First-principles data

LDA run on intermetallic LaHg₂Zn in Fm-3m, no. 225 finished: longitudinal speed of sound in a polycrystal = 2.714 km/s, transverse speed of sound in a polycrystal = 0.663 km/s, elastic Debye temperature = 79.73 K
PBEsol run on Co7Al in Fm-3m finished: longitudinal speed of sound in a polycrystal = 6.310 km/s, transverse speed of sound in a polycrystal = 3.253 km/s, elastic Debye temperature = 493.7 K
CHGNet 0.3.0 (machine-learned potential) run on barium calcium manganese oxide Ba₂CaMnO₆ in Fm-3m, no. 225 finished: longitudinal speed of sound in a polycrystal = 5.327 km/s, transverse speed of sound in a polycrystal = 2.691 km/s, elastic Debye temperature = 363.6 K
HSE06 run on ordered YTe₀.₅S₀.₅ in R-3m, no. 166 finished: longitudinal speed of sound in a polycrystal = 4.799 km/s, transverse speed of sound in a polycrystal = 2.618 km/s, elastic Debye temperature = 298.3 K
r2SCAN run on intermetallic MnFeCd in Pnma, no. 62 finished: longitudinal speed of sound in a polycrystal = 4.343 km/s, transverse speed of sound in a polycrystal = 2.214 km/s, elastic Debye temperature = 294.1 K
PET-MAD-S 1.6 (machine-learned potential) run on Y2AuCu in Fm-3m finished: longitudinal speed of sound in a polycrystal = 3.829 km/s, transverse speed of sound in a polycrystal = 1.944 km/s, elastic Debye temperature = 231.3 K
SOGGA run on rhodium gallium carbide Rh₃GaC in Pm-3m, no. 221 finished: longitudinal speed of sound in a polycrystal = 6.074 km/s, transverse speed of sound in a polycrystal = 2.978 km/s, elastic Debye temperature = 427.6 K
PBEsol run on intermetallic MnAu₅Ag₂ in I4/mmm, no. 139 finished: longitudinal speed of sound in a polycrystal = 3.568 km/s, transverse speed of sound in a polycrystal = 1.526 km/s, elastic Debye temperature = 201.4 K
HSE12+SOC run on intermetallic MgCa in Pm-3m, no. 221 finished: longitudinal speed of sound in a polycrystal = 5.229 km/s, transverse speed of sound in a polycrystal = 3.008 km/s, elastic Debye temperature = 314.2 K
r2SCAN run on BaEuAg2Cu2Ge4 in C222 finished: longitudinal speed of sound in a polycrystal = 4.105 km/s, transverse speed of sound in a polycrystal = 2.282 km/s, elastic Debye temperature = 276.8 K
MACE-MPA-0 (machine-learned potential) run on L12 CrPt3 in Pm-3m finished: longitudinal speed of sound in a polycrystal = 4.708 km/s, transverse speed of sound in a polycrystal = 2.447 km/s, elastic Debye temperature = 330.1 K
r2SCAN run on intermetallic ScPdGa in P-6m2, no. 187 finished: longitudinal speed of sound in a polycrystal = 4.844 km/s, transverse speed of sound in a polycrystal = 2.418 km/s, elastic Debye temperature = 311.7 K
r2SCAN run on intermetallic CrFe₂Cu in I4/mmm, no. 139 (remark: doubtful) finished: longitudinal speed of sound in a polycrystal = 5.577 km/s, transverse speed of sound in a polycrystal = 3.199 km/s, elastic Debye temperature = 460.7 K
PBEsol run on intermetallic UCd in P4/mmm, no. 123 finished: longitudinal speed of sound in a polycrystal = 3.578 km/s, transverse speed of sound in a polycrystal = 2.245 km/s, elastic Debye temperature = 270.0 K
PET-OMat-S (machine-learned potential) run on intermetallic LuAgCuAl in F-43m, no. 216 finished: longitudinal speed of sound in a polycrystal = 3.758 km/s, transverse speed of sound in a polycrystal = 1.642 km/s, elastic Debye temperature = 212.3 K
MACE-MPA-0 (machine-learned potential) run on B2 NiHf in Pm-3m, no. 221 finished: longitudinal speed of sound in a polycrystal = 4.010 km/s, transverse speed of sound in a polycrystal = 1.859 km/s, elastic Debye temperature = 246.3 K
HSE06 run on ZnRh7 in Fm-3m finished: longitudinal speed of sound in a polycrystal = 6.122 km/s, transverse speed of sound in a polycrystal = 3.407 km/s, elastic Debye temperature = 474.6 K
MACE-MPA-0 (machine-learned potential) run on rock-salt lanthanum monosulphide finished: longitudinal speed of sound in a polycrystal = 4.890 km/s, transverse speed of sound in a polycrystal = 2.652 km/s, elastic Debye temperature = 299.8 K; vs experimental value: Debye temperature = 276 K (NaCl type, calorimetric, from specific heat at helium temperatures)
PBEsol run on intermetallic Mn₄Co₃Pt in P4/mmm, no. 123 finished: longitudinal speed of sound in a polycrystal = 5.845 km/s, transverse speed of sound in a polycrystal = 3.191 km/s, elastic Debye temperature = 463.2 K
PET-OMat-S (machine-learned potential) run on intermetallic PtTi in P2₁3, no. 198 finished: longitudinal speed of sound in a polycrystal = 3.844 km/s, transverse speed of sound in a polycrystal = 1.170 km/s, elastic Debye temperature = 156.6 K
MACE-MPA-0 (machine-learned potential) run on CrAg3Se4 in P-43m finished: longitudinal speed of sound in a polycrystal = 2.371 km/s, transverse speed of sound in a polycrystal = 1.057 km/s, elastic Debye temperature = 111.6 K
CHGNet 0.3.0 (machine-learned potential) run on rubidium nitride Rb₃N in Pm-3m, no. 221 finished: longitudinal speed of sound in a polycrystal = 2.398 km/s, transverse speed of sound in a polycrystal = 1.375 km/s, elastic Debye temperature = 121.4 K
SevenNet-l3i5 (machine-learned potential) run on intermetallic LiCu₃ in Pm-3m, no. 221, on the lattice of AuCu3 finished: longitudinal speed of sound in a polycrystal = 3.763 km/s, transverse speed of sound in a polycrystal = 2.004 km/s, elastic Debye temperature = 280.4 K
optPBE-vdW run on cobalt copper phosphide CoCuP in F-43m, no. 216, on the lattice of CoCuAs (remark: doubtful) finished: longitudinal speed of sound in a polycrystal = 4.427 km/s, transverse speed of sound in a polycrystal = 2.499 km/s, elastic Debye temperature = 339.7 K